Calculations on SrRu2GeAs (space group Fmm2) (Fmm2 ordering) with rSCAN yield an electronic DOS in a window of about ±0.4 eV centered on the Fermi energy of 0.451 states/eV per atom.